First-principles data

At the HSE06 level, a neutral missing S atom in wurtzite-stannite Cu2MgSiS4 (S-rich conditions) shows a formation energy of 3.15 eV.

At the r2SCAN level, the (100) surface plane of Cd1 Ge2 P4 Zn1 (#82) shows an ionization potential of 5.20 eV.